BaPd2Al in No. 166
functional: AM05
DOS near EF (about ±0.4 eV): 0.467 states/eV per atom

YAu3Ga2 in P-1, neutral Ga interstitial, 24-atom cell
functional: DFT (PBEsol)
DOS near EF (about ±0.4 eV): 0.345 states/eV per atom

V2Pd in No. 69
functional: DFT (PBEsol)
DOS near EF (about ±0.4 eV): 1.560 states/eV per atom

SrPdZnGa2 in No. 119, neutral strontium vacancy defect, simulation box of 25 atoms
functional: DFT (PBEsol)
DOS near EF (about ±0.4 eV): 0.470 states/eV per atom

MnIr5Sn6 in No. 189, small pair separation
functional: DFT-LDA
DOS near EF (about ±0.4 eV): 0.564 states/eV per atom
spin polarization near the Fermi level: -19.90 %
net μ_spin per cell: 6.269 Bohr magnetons
highest spin magnetic moment among all atomic sites: 3.236 Bohr magnetons

Pd9CuBi2 in No. 123, substitutional lead on the bismuth site, 1 of 4 replaced
functional: optB88-vdW
DOS near EF (about ±0.4 eV): 0.728 states/eV per atom

Sc3Ga in No. 221, substitutional silicon on the gallium site, 25% Si doping
functional: WC
DOS near EF (about ±0.4 eV): 1.298 states/eV per atom

LaRh4Ge2 in No. 136
functional: r2SCAN+SOC
DOS near EF (about ±0.4 eV): 0.652 states/eV per atom